aluminum nitride, Ca_Al–Ca_Al pair, charge +1, spin 3/2, about C1 symmetry, nucleus: N with 3 Al at 1.90 to 1.94 Å and 1 Ca at 2.22 Å, 3.82 Å from the atom with the most spin; DD-PBE0 on HSE06 geometries (remark: the ground state is unsure); isotropic hyperfine parameter A_iso of ¹⁴N 7.48 MHz; axial part b of the ¹⁴N hyperfine interaction (A∥ = a_iso + 2b) 11.9 MHz; ¹⁴N NQCC 5.19 MHz; Voronoi spin population of the atom 0.752 electrons
h-BN (space group P63/mmc), Be on B's site next to Be on B's site, at the measured lattice, charge +1, spin 3/2, about C1 symmetry, nucleus: N with 2 B at 1.46 Å and 1 Be at 1.67 Å, 2.55 Å from the atom with the most spin; r2SCAN on HSE06 geometries (remark: in a test radical the isotropic part was over 25% off the all-electron value); isotropic hyperfine parameter A_iso of ¹⁴N 13.9 MHz; axial part b of the ¹⁴N hyperfine interaction (A∥ = a_iso + 2b) 8.67 MHz